Simulation summary

DFT (PBEsol) predicts that orthorhombic CaV₂O₅ (space group No. 59) has a theoretical largest eigenvalue gap in the neighborhood of the Fermi level of 2.466 eV and a theoretical occupied-unoccupied gap of 0.417 eV.